{"formula": "Li₂AlH₅", "sg": "Cmcm", "xc": "r2SCAN", "average electron effective mass [mₑ]": 0.58}
{"formula": "Na2Mn(PO4)F", "sg": "P21/c", "xc": "r²SCAN+U", "average electron effective mass [mₑ]": 0.51}
{"formula": "NaTl₃VCl₆", "sg": "R3̄m", "xc": "r²SCAN+U+rVV10", "average electron effective mass [mₑ]": 0.63}
{"formula": "Cs₄LaCe₃S₈", "sg": "R3̄m", "xc": "r²SCAN+rVV10", "average electron effective mass [mₑ]": 0.72}
{"formula": "C₆H₁₆Cl₆HfN₂S₂", "sg": "P2₁/c", "xc": "r²SCAN+rVV10", "average electron effective mass [mₑ]": 5.20}
{"formula": "YCmS3", "sg": "Cmcm", "xc": "r2SCAN", "average electron effective mass [mₑ]": 0.62}
{"formula": "SnH₆C₂OSF₂", "sg": "P1̄", "xc": "r²SCAN+rVV10", "average electron effective mass [mₑ]": 1.60}
{"formula": "RbNiInCl₆", "sg": "P312", "xc": "r²SCAN+U+rVV10", "average electron effective mass [mₑ]": 28.00}